DFT-r2SCAN gives a (101)-oriented surface of schiavinatoite (NbBO$_4$) (top layer BO, then O) an O surface-atom displacement along the outward normal, referenced to the slab center of -0.01 angstrom and a B surface-atom displacement along the outward normal, referenced to the slab center of -0.36 angstrom.

r²SCAN+rVV10 predicts that Au$_3$Sn$_2$Sb$_2$ (20-1) in C2/m, no. 12 (top layer Sn, then AuSb) has a Sn surface-atom displacement along the outward normal, referenced to the slab center of -0.01 angstrom.

DFT-r2SCAN gives Ti$_3$Pt$_4$Bi$_2$Sb$_2$ (001) in I-42m, no. 121 (top layer a half-occupied layer of TiBi$_2$, then 2 Pt) a Ti surface-atom displacement along the outward normal, referenced to the slab center of -0.23 angstrom and a Bi surface-atom displacement along the outward normal, referenced to the slab center of 0.03 angstrom.

DFT-r2SCAN predicts that KRh$_2$P$_2$ (101) in I4/mmm, no. 139 (top layer P, then Rh) has a P surface-atom displacement along the outward normal, referenced to the slab center of 0.07 angstrom.

DFT-r2SCAN gives α-CuNb$_2$O$_6$ (010) (top layer a half-occupied layer of Cu, then O, O, Nb, O, O, Nb, O, O, Cu and O) a Cu surface-atom displacement along the outward normal, referenced to the slab center of -0.74 angstrom.

r²SCAN+rVV10 predicts that the (0001) surface of W2MoSe2S4 in P-6m2 (ending in S over W, S and Se) has a S surface-atom displacement along the outward normal, referenced to the slab center of 0.00 angstrom.

DFT-r2SCAN gives TiFeCoGa (110) in F-43m, no. 216 (top layer TiFeCoGa, then TiFeCoGa) a Ti surface-atom displacement along the outward normal, referenced to the slab center of -0.01 angstrom, a Fe surface-atom displacement along the outward normal, referenced to the slab center of -0.11 angstrom, a Co surface-atom displacement along the outward normal, referenced to the slab center of -0.12 angstrom and a Ga surface-atom displacement along the outward normal, referenced to the slab center of 0.14 angstrom.

DFT-r2SCAN gives DyCuW$_2$O$_8$ (001) in P-1, no. 2 (top layer a half-occupied layer of Cu, then O) a Cu surface-atom displacement along the outward normal, referenced to the slab center of -0.60 angstrom.

r²SCAN+U gives VO$_2$ (010) in Pca2$_1$, no. 29 (top layer O, then V, O and O) an O surface-atom displacement along the outward normal, referenced to the slab center of 0.01 angstrom.

DFT-r2SCAN predicts that the (101) surface of LiScF4 in I41/a (ending in F over Li) has a F surface-atom displacement along the outward normal, referenced to the slab center of -0.07 angstrom.

DFT-r2SCAN gives Ba$_4$Ti$_3$O$_{10}$ (120) in Fmm2, no. 42 (top layer a half-occupied layer of O, then BaO, Ti, a half-occupied layer of O, BaO, 2 O, Ti, a half-occupied layer of O and BaO) an O surface-atom displacement along the outward normal, referenced to the slab center of -0.27 angstrom.

r²SCAN+rVV10 gives C$_4$H$_4$BrCsN$_2$O$_3$ (100) in P2$_1$/c, no. 14 (top layer Br, then CsO) a Br surface-atom displacement along the outward normal, referenced to the slab center of -0.04 angstrom.

DFT-r2SCAN predicts that Pd$_5$As (11-1) in C2/m, no. 12 (top layer a half-occupied layer of Pd, then Pd) has a Pd surface-atom displacement along the outward normal, referenced to the slab center of -0.19 angstrom.

DFT-r2SCAN predicts that the (100) surface of InV3O9 in C2/c (ending in half a plane of In over O) has an In surface-atom displacement along the outward normal, referenced to the slab center of -1.24 angstrom.

r²SCAN+U predicts that Ba$_8$V$_7$O$_{22}$ (20-1) in C2/m, no. 12 (top layer 2 O (out of BaO$_2$), then BaO, VO, Ba (out of BaO$_2$) and O) has an O surface-atom displacement along the outward normal, referenced to the slab center of -0.08 angstrom.

DFT-r2SCAN gives the (011) surface of MgZnRhO4 in Imma (ending in half a plane of Rh over Zn) a Rh surface-atom displacement along the outward normal, referenced to the slab center of -0.07 angstrom.